Computed values

Crystal & Case & Theory & Remark & Result \\
\hline
bare InAs(110) & etch step *In + *AsH2 + HBr(g) → *In-Br + AsH3(g) (HBr turning AsH2 into AsH3; once the site has reacted with 2 HBr), 1.57 nm² cell & r2SCAN+rVV10 & not checked against measurements; a better way to the gas may need less; includes a rearrangement after desorption & E_des of the gaseous product -0.11 eV \\
β-Si₃N₄(0001) with a mixed termination of 6.0 NH₂ nm⁻² and 6.0 NH nm⁻² & etch step (*N)2(*NH)Si(CH3) + HF(g) + H2O(g) → (*N)2SiF(CH3)···*NH2 + H2O(g) (HF adding across the Si-N back bond (to *NH), with H2O as the proton's relay), 1.50 nm² supercell & HSE06-D3(BJ)//r2SCAN+rVV10 & not checked against measurements; a better way to the gas may need less & E_des of the gaseous product 0.68 eV \\
(101̄0) face of GaN with no preadsorbed species & etch step *NH2 + *NH → *N + NH3(g) (NH3 forming from NH2 and a neighbouring NH; once the site has reacted with 3 HBr), 0.99 nm² supercell & HSE06-D3(BJ)//r2SCAN+rVV10 & not checked against measurements; a better way to the gas may need less; includes a rearrangement after desorption & E_des of the gaseous product 1.35 eV \\
H-terminated Si(100)-(2×1) with one H per dimer atom & reaction Si-H* + Mn(EtCp)2 → Si-Mn(EtCp)* + EtCpH (ligand exchange on a hydrogen-ended surface), surface cell area 1.18 nm² & HSE06-D3(BJ)//r2SCAN+rVV10 & not checked against measurements; the path was followed in a higher electronic state & ΔE_des of the gaseous product 0.34 eV \\
a-SiO₂ slab with a surface OH concentration of 4.1 per nm² & reaction O-H* + O-La(OH)2* → (O)2La(OH)* + H2O (condensation; following O-H* + LaCp3 → O-La(C5H5)2* + CpH and then O-La(C5H5)2* + H2O → O-La(C5H5)(OH)* + CpH and then O-La(C5H5)(OH)* + H2O → O-La(OH)2* + CpH; the grafted La is bonded to two O and three OH of the surface), 1.45 nm² surface cell & HSE06-D3(BJ)//r2SCAN+rVV10 with a ωB97M-V cluster correction & not checked against measurements; one patch of a glass that a learned potential made; other bonds change too & energy required to desorb the gaseous product 0.94 eV \\
W(110) with 0.9×10¹⁴ cm⁻² Cl adsorbed on the terrace & etch step *WO + *Cl → WOCl(g) (the W is an adatom, and takes Cl from the terrace), surface unit cell of 1.13 nm² & rev-vdW-DF2//r2SCAN+rVV10 & not checked against measurements; the open-shell product is less sure & energy change on desorption of the gaseous product 6.63 eV \\
hydroxylated α-Al₂O₃(0001) surface bearing 5.1 terminal OH and 5.1 bridging OH per nm² & reaction O-H* + InMe3 → O-InMe2* + CH4 (first ligand exchange), 1.37 nm² surface cell & r2SCAN+rVV10 & not checked against measurements; includes a rearrangement after desorption & energy required to desorb the gaseous product -0.44 eV \\
bare GaP(110) & etch step *PH2 + *PH → *P + PH3(g) (PH3 forming from PH2 and a neighbouring PH; once the site has reacted with 3 HF), 1.25 nm² cell & HSE06-D3(BJ)//r2SCAN+rVV10 & not checked against measurements; a better way to the gas may need less; the product's form varies between like surfaces & E_des of the gaseous product 1.50 eV \\
RuAl(110), terrace coverage 1.0 F/nm² & etch step *RuF + *F → RuF2(g) (the Ru is an adatom, and takes F from the terrace), surface unit cell of 1.00 nm² & r2SCAN+rVV10 & not checked against measurements; r2SCAN+rVV10's magnetism here may be an artefact; the open-shell product is less sure; the product is barely a minimum & energy change on desorption of the gaseous product 3.51 eV \\
H-terminated InN(0001) apart from the reaction site & reaction NH3(g) + C2H5* → NH2* + C2H6(g) (exchange with a surface group; the molecule's H atom bonds to the surface group's C atom, and the rest of the molecule stays on the surface) at a surface In atom, H adatoms at 0.75 per surface atom, one of them on an adjacent In, 1.30 nm² cell & rev-vdW-DF2//r2SCAN+rVV10 & not checked against measurements; includes a rearrangement after desorption & ΔE_des of the gaseous product -0.19 eV \\
bare Pt(111) & reaction F* + SiF3* → SiF4 (ligand's removal by a reducing agent's fragment; following SiF4 → SiF3* + F*; the grafted Si is bonded to one Pt of the surface), 1.07 nm² cell & RPBE//r2SCAN+rVV10 & not checked against measurements; includes a rearrangement after desorption; its electronic state is in doubt & ΔE_des of the gaseous product -1.62 eV \\
bare monoclinic WO3(001) & etch step *W + *OH + HBr(g) → *W-Br + H2O(g) (HBr turning OH into H2O; once the site has reacted with 1 HBr), 1.08 nm² cell & rev-vdW-DF2//r2SCAN+rVV10 & not checked against measurements; a better way to the gas may need less & energy change on desorption of the gaseous product 1.02 eV \\
amorphous Si₂N₂O surface with 1.7 NH₂/nm², 3.4 OH/nm² and 3.4 NH/nm² & etch step (*O)2Si(OH)2 + H2O(g) + H2O(g) → (*O)Si(OH)3 + *OH + H2O(g) (H2O breaking the Si-O back bond, with a second H2O as the proton's relay; once the site has reacted with 1 H2O), surface Si with pre-reaction bonds to O of 1.61, 1.62, 1.64 and 1.65 Å, of which the 1.65 Å one breaks, lateral cell area 1.18 nm² & RPBE//r2SCAN+rVV10 & not checked against measurements; a better way to the gas may need less; its edge-sharing tetrahedra may be unusually reactive; one patch of a glass that a learned potential made; one site of one small amorphous model; the reference surface relaxed to a lower form; the surface is metastable, as it has a lower form & E_des of the gaseous product 0.07 eV \\
clean La₂O₃(0001) (hexagonal polymorph) & etch step *OH + *OH → *O + H2O(g) (H2O forming from OH and a neighbouring OH; once the site has reacted with 2 HF), 1.20 nm² supercell & HSE06-D3(BJ)//r2SCAN+rVV10 & not checked against measurements; other bonds change too & E_des of the gaseous product 0.79 eV \\
bare MgO(100) & etch step *Mg + *OH + HBr(g) → *Mg-Br + H2O(g) (HBr turning OH into H2O; once the site has reacted with 1 HBr), 1.41 nm² cell & r2SCAN+rVV10 & not checked against measurements; includes a rearrangement after desorption & E_des of the gaseous product 0.28 eV \\
bare GaSb(110) & etch step *Ga + *SbH2 + HF(g) → *Ga-F + SbH3(g) (HF turning SbH2 into SbH3; once the site has reacted with 2 HF), 1.58 nm² cell & ωB97M-V//r2SCAN+rVV10 & not checked against measurements; a better way to the gas may need less; the reference surface relaxed to a lower form & energy change on desorption of the gaseous product 0.88 eV \\
β-ZrF4(100) & ligand transfer F* + SiCl4 → Cl* + SiFCl3, which hands Cl to a top Zr atom (originally bonded to 6 F; already with 2 Cl in place of as many F), 1.54 nm² cell & HSE06-D3(BJ)//r2SCAN+rVV10 & not checked against measurements; includes a rearrangement after desorption; other bonds change too & energy change on desorption of the gaseous product -0.53 eV \\
otherwise clean InSb(110) surface & reaction C2H5* → H* + C2H4(g) (β-hydride elimination; the group's β H atom goes to a surface Sb atom that is three or more bonds from its site) at two bonded surface atoms (In-C2H5 and bare Sb), surface cell area 1.80 nm² & rev-vdW-DF2//r2SCAN+rVV10 & not checked against measurements & ΔE_des of the gaseous product 0.10 eV \\